Computed values

orthorhombic AuPd4Mg3 [Cmmm, orthorhombic] by r²SCAN => compression modulus 123 GPa
hexagonal GaZr5Sb3 [P63/mcm, hexagonal] by r²SCAN => compression modulus 121 GPa
orthorhombic SnAg3Mg [Cmcm, orthorhombic] by r2SCAN+rVV10 => compression modulus 84 GPa
monoclinic ZnBi2O4 [C2/m, monoclinic] by r2SCAN+rVV10 => compression modulus 71 GPa
tetragonal Ni4Y3B4C3 [I4/mmm, tetragonal] by r²SCAN => compression modulus 179 GPa
tetragonal In2TeS4 [I4/m, tetragonal] by r2SCAN+rVV10 => compression modulus 27 GPa
tetragonal Be2CdMgSe4 [I-42m, tetragonal] by r2SCAN+rVV10 => compression modulus 64 GPa
orthorhombic ScGe2 [Cmcm, orthorhombic] by LDA => compression modulus 96 GPa
La3Cu3Bi4 [I-43d] by r²SCAN => compression modulus 67 GPa
α-PbO2-type CaCl2 by r²SCAN => compression modulus 32 GPa
tetragonal Pt7HoSi2 [I4/mmm, tetragonal] by r²SCAN => compression modulus 212 GPa
triclinic Fe8Ba8O21 [P1, triclinic] by r2SCAN+U => compression modulus 102 GPa